Simulation summary

crystal	space group	theory	result	lab value
Mn2Te2Se	R-3m, rhombohedral	r²SCAN+rVV10	μ_Mn 4.08 μ_B; μ_Te -0.19 μ_B	-
Ga2Mg	P6/mmm, hexagonal	DFT-r2SCAN	formation energy per atom -0.09 eV/atom	Ga2Mg (phase not stated): formation enthalpy -34.2 kJ/mol (referred to solid Mg and solid Ga)
TbSeO3F	P2_1/m, monoclinic	DFT-r2SCAN	average volume per atom 16.9 Å³ per atom	-
ZrGe2O6	P-31m	DFT-HSE06	theoretical lowest direct bandgap 5.50 eV; theoretical Eg (with SOC) 5.30 eV	-